{"compound": "intermediate in the aqueous cleavage of the Si-Si bond of Si(SiH3)(OH)2-SiH3 (a cluster model of silicon) by HF2⁻ with NH4⁺", "system": "3 further explicit waters, etchant at 1 mol/L, its parts already together, associative path; at this point: adduct", "method": "B3LYP-D4/C-PCM", "Si–Si_LG distance (LG: leaving group) [Å]": 2.352, "silicon–fluorine distance in the new bond [Å]": 1.927, "entering group–reaction centre–leaving group bond angle [deg]": 83}
{"compound": "polar orthorhombic (Pca21) HfO₂ with Al on 6.25% of the cation sites and compensating vacancies on 1.56% of the O sites, with the dopants filling adjacent cation planes in turn, normal to the polar phase's b axis", "system": "Hf₃₀Al₂O₆₃ cell relaxed to zero stress, spatially uniform P reversal passing through the tetragonal configuration", "method": "DFT-LDA", "remark": "not checked against measurements", "polarisation switching barrier [meV per formula unit]": 33.1, "ΔE(reversed − initial), same dopant site occupancy [meV per formula unit]": 11.0, "Ps = ΔP/2 along the c axis [μC cm⁻²]": 49.2}
{"compound": "In-Ga-Zn oxide (amorphous, 3:1:1 metal atomic ratio)", "system": "In atom (bonded to 6 O; 3.96 Å from the defect) at interstitial H (charge -1; as H on metal; nearest metals Zn at 1.7 Å, In at 1.9 Å, Zn at 2.5 Å, Ga at 3.0 Å and In at 3.1 Å)", "method": "LAK on r2SCAN geometries", "remark": "such values missed their lab check, which had only other elements; a learned potential made the glass; usually not the lowest form at this charge", "C_Q (e²qQ/h) of ¹¹⁵In [MHz]": -177}
{"compound": "monoclinic ZrO2", "space_group": "P21/c", "system": "Te on O's site, on the O site with 4 Zr neighbours at a mean 2.21 Å, net spin 1 μB at charge +5 and 0 μB at charge +4, in a metastable form at charge +5", "method": "DD-r2SCAN + one-dimensional multiphonon theory with HSE06 coupling", "remark": "it has rearranged away from the named sites; one charge is never the lowest (negative U); an unsure charge correction; the host also self-traps holes; the repulsion is overstated; such values missed their lab check badly, and real capture can be far faster", "direct non-radiative multiphonon capture cross-section for holes at 300 K, defect initially in charge state +4 [cm²]": 2.4e-23}
{"compound": "GaEt3 adsorbed on fluorinated wurtzite ZnO(10-10), with 11.9 F per nm²", "system": "coverage 0.75 per nm², reacted: split into GaC4H10 (on F and O) and C2H5 (on Zn), 1 Ga-C bond opened", "method": "rev-vdW-DF2//r2SCAN+rVV10", "remark": "not checked against measurements; the surface is metastable, as it has a lower form; other products may be lower", "energy change on reactive adsorption of the gas-phase molecule (negative if exothermic) [eV]": -1.65}
{"compound": "a-In-Ga-O (cation ratio In:Ga = 3:1)", "system": "O atom (bonded to 2 In and 1 Ga; 2.89 Å from the defect) (the higher in shift of 2 such) at an O vacancy holding one H (charge -1; as H on metal; the missing O was bonded to 1 In and 2 Ga; nearest metals Ga at 1.8 Å, In at 2.0 Å, Ga at 2.7 Å, Ga at 3.0 Å and Ga at 3.5 Å)", "method": "r2SCAN meta-GGA", "remark": "not checked against measurements; a learned potential made the glass; it may ionize in a larger cell; metals trap two of the electrons, and in HSE06 such forms are almost never as stable as charge +1; without the cell's charged background, about 0.2 eV higher per unit of positive charge; with the core hole its sign may differ", "initial-state O 1s binding energy relative to the average for oxygen in the defect-free film [eV]": -0.42, "initial-state O 1s core-level binding energy shift relative to the same atom in the defect-free structure [eV]": -0.15}
{"compound": "reaction Ru(EtCp)(dmpd)* → Ru(CH3C(CH)CHC(CH2)CH3)(EtCp)* + H* on Ru(0001) precovered with 1.3 (EtCp) per nm²", "system": "1.59 nm² cell, dmpd: 2,4-dimethylpentadienyl", "method": "optB88-vdW//rev-vdW-DF2", "remark": "the same calculation in rev-vdW-DF2 missed its lab check on clean surfaces' barriers; the barrier may be too high, as the path starts above the reactants' lowest state", "activation barrier relative to the adsorbed reactant [eV]": 0.90, "transition-state energy relative to that on the clean surface, both referenced to the gas phase [eV]": 0.54}
{"compound": "In-Ga-Zn oxide (amorphous, 10:1:1 metal atomic ratio)", "system": "Zn atom (bonded to 4 O; 3.18 Å from the defect) at an O vacancy (charge +2; the missing O was bonded to 3 In; nearest metals In at 2.4 Å, In at 2.6 Å, In at 2.9 Å, In at 2.9 Å and Zn at 3.2 Å)", "method": "LAK on r2SCAN geometries", "remark": "such values missed their lab check; a learned potential made the glass", "⁶⁷Zn quadrupolar coupling constant C_Q [MHz]": -21.2}